Q: What does DD-r2SCAN give for a pair made of an Au substitutional and Mn in an interstitial position in diamond cubic elemental silicon (space group Fd-3m) (net magnetization 4 μB (q = 0), 5 μB (q = -1)) (remark: such values missed their lab check)?
A: The vertical emission energy if radiative (electron capture at charge 0) is 0.25 eV, the vertical photoionization energy (electron release from charge -1) is 0.42 eV, the vertical emission energy if radiative (hole capture at charge -1) is 0.73 eV and the vertical photoionization energy (hole release from charge 0) is 0.90 eV.

Q: What does r2SCAN meta-GGA give for B on C's site next to a vacancy of Si in 4H-SiC (space group P63mc) (on the hexagonal site of Si and the quasi-cubic site of C, net spin 2 μB at charge -1 and 1 μB at charge -2) (remark: the same atoms are lower as another defect; such energies were too low in their lab check)?
A: The vertical emission energy if radiative (electron capture at charge -1) is 0.32 eV, the vertical photoionization energy (electron release from charge -2) is 0.93 eV, the vertical emission energy if radiative (hole capture at charge -2) is 1.67 eV and the vertical photoionization energy (hole release from charge -1) is 2.29 eV.

Task: estimate the HISS result for C on O's site in HfO2 (space group Pca21) (on the O site with 4 Hf neighbours at a mean 2.18 Å, net spin 1 μB at charge +3 and 0 μB at charge +2) (remark: it has rearranged away from the named sites; such values missed their lab check).
Answer: vertical emission energy if radiative (electron capture at charge +3) 2.16 eV, vertical photoionization energy (electron release from charge +2) 4.71 eV, vertical emission energy if radiative (hole capture at charge +2) 2.26 eV and vertical photoionization energy (hole release from charge +3) 4.81 eV

Task: estimate the DD-r2SCAN result for C on O's site in hexagonal La2O3 (space group P-3m1) (net spin 1 μB at charge +1 and 2 μB at charge 0, in a metastable form at charge +1) (remark: one charge is never the lowest (negative U); a lower electronic state was found; such values missed their lab check).
Answer: vertical emission energy if radiative (electron capture at charge +1) 2.93 eV and vertical photoionization energy (electron release from charge 0) 4.51 eV

Task: estimate the HSE06 hybrid DFT result for substitutional Au on the Al site in wurtzite aluminium nitride (net magnetization 2 μB (q = 0), 1 μB (q = -1)) (remark: such energies were too low in their lab check).
Answer: vertical emission energy if radiative (electron capture at charge 0) 3.05 eV, vertical photoionization energy (electron release from charge -1) 4.14 eV, vertical emission energy if radiative (hole capture at charge -1) 1.46 eV and vertical photoionization energy (hole release from charge 0) 2.55 eV

Q: What does HSE06 hybrid DFT give for a pair made of substitutional B on the Si site and Cu in an interstitial position in low quartz (silicon(IV) oxide) (spin-polarized, total moment 1 μB at charge state -1 and 0 μB at charge state -2, not the lowest-energy structure but a metastable one at charge state -1) (remark: it has rearranged away from the named sites; one charge is never the lowest (negative U); such energies were too low in their lab check)?
A: The vertical emission energy if radiative (electron capture at charge -1) is 1.91 eV, the vertical photoionization energy (electron release from charge -2) is 4.17 eV, the vertical emission energy if radiative (hole capture at charge -2) is 3.65 eV and the vertical photoionization energy (hole release from charge -1) is 5.91 eV.

Q: What does DD-r2SCAN give for a pair made of substitutional Y on the Zr site and H in an interstitial position in ordered Hf0.5Zr0.5O2 (space group Pc) (spin-polarized, total moment 1 μB at charge state -1 and 0 μB at charge state -2, not the lowest-energy structure but a metastable one at charge state -2) (remark: one charge is never the lowest (negative U); the host also self-traps holes; such values missed their lab check)?
A: The vertical emission energy if radiative (hole capture at charge -2) is 1.08 eV.

Q: What does HISS give for Cu on Zr's site in monoclinic ZrO2 (space group P21/c) (net spin 2 μB at charge +1 and 1 μB at charge 0) (remark: the same atoms are lower as another defect; such values missed their lab check)?
A: The vertical emission energy if radiative (electron capture at charge +1) is 3.95 eV.

Q: What does HISS give for Co on Ti's site in anatase TiO2 (space group I41/amd) (net spin 3 μB at charge +2 and 2 μB at charge +1, in a metastable form at charge +2) (remark: the same atoms are lower as another defect; such values missed their lab check)?
A: The vertical emission energy if radiative (electron capture at charge +2) is 2.13 eV.

Q: What does r2SCAN meta-GGA give for a pair made of substitutional B on the Si site and a N vacancy defect in beta-trisilicon tetranitride (space group P6_3/m) (3-fold Si-coordinated N site, mean distance 1.73 Å, total magnetic moment 1 μB for q = +1 and 0 μB for q = 0) (remark: one charge is never the lowest (negative U); such energies were too low in their lab check)?
A: The vertical emission energy if radiative (electron capture at charge +1) is 3.15 eV and the vertical photoionization energy (hole release from charge +1) is 1.84 eV.

Q: What does HISS give for a pair made of substitutional S on the O site and an O vacancy defect in β-gallium sesquioxide (space group C2/m) (first O site 3-coordinate by Ga, mean 1.91 Å, second O site 4-coordinate by Ga, mean 2.01 Å, spin-only moments 1 μB (charge +3) and 0 μB (charge +2)) (remark: one charge is never the lowest (negative U); the same atoms are lower as another defect; the pair isn't bound at some charges; such values missed their lab check)?
A: The vertical emission energy if radiative (electron capture at charge +3) is 2.96 eV.